Computed values

| Compound | Symmetry | System | Theory | Remark | Result |
|---|---|---|---|---|---|
| Au2CdSiSe3Te | Cm | - | PBEsol | without LO-TO splitting | ω_max(Γ) 387 cm⁻¹ |
| Sc2MgGeO6 | P-3m1 | +1.6% equibiaxial strain in (0001) | GAM | - | elastic strain energy 4.310 meV/atom; ⟨σ∥⟩ (tension positive) 3.447 GPa |
| In4P2AsSb | P3m1 | -1% equibiaxial strain in (0001) | r²SCAN | - | elastic strain energy 2.190 meV/atom; ⟨σ∥⟩ (tension positive) -1.250 GPa |
| CsRbLiSb | P21/m | - | r²SCAN | - | mean Li-site bond distance (CN = 2) 2.678 Å |
| CrTaC | P3m1 | -0.75% equibiaxial strain in (11-20) | optB88-vdW | - | electronic DOS in a window of about ±0.2 eV centered on the Fermi energy 0.441 states/eV per atom; average Fermi velocity 3.878 10⁵ m/s |
| CoYBN | P4/nmm | - | r²SCAN | - | a 3.464 Å; cell length c 7.460 Å; calculated density 6.404 g/cc; nearest-neighbor distance averaged over all atoms 1.864 Å |
| Ba2Te2SeS | P1 | - | GW (G0W0@r²SCAN) | - | theoretical Eg^dir 2.125 eV |
| Zn4CdS4Se | R3m | - | Stillinger-Weber (force field) | - | volume per atom 21 Å^3/atom |
| Zn2MgBeTe4 | P-42m | - | PBEsol+U+D3(BJ)-ATM | - | conduction-band effective mass 0.17 mₑ |
| BiSn2SbTe5 | R3m | - | BEEF-vdW | - | E_form -0.2 eV/atom |
| Cs4Au2PSb | Amm2 | - | PET-MAD-S 1.6 (machine-learned potential) | - | Voigt–Reuss–Hill shear modulus 6.19 GPa; Young's modulus (Voigt–Reuss–Hill average) 16.52 GPa; polycrystalline Poisson's ratio ν (Hill average) 0.334; longitudinal sound velocity vl (polycrystalline) 2.073 km/s; S-wave velocity of the polycrystalline material 1.034 km/s; θD^el 102.2 K |
| Lu3GeSe2 | Immm | on the lattice of Sc3GeSe2 | r²SCAN | without LO-TO splitting | ω_max(Γ) 237 cm⁻¹ |
| SnSiO4 | Cmmm | - | PBEsol | without LO-TO splitting | ω_max(Γ) 826 cm⁻¹ |
| PtAuAgIn | P42/mmc | - | r²SCAN | - | volume per atom 17 Å^3/atom |
| ZnHg2CdSTe3 | Amm2 | - | Stillinger-Weber (force field) | - | S-wave velocity of the polycrystalline material 1.544 km/s; θD^el 166.7 K |
| AlGa2Sb2As | Imm2 | - | HSE06 | - | theoretical bandgap 1.4 eV |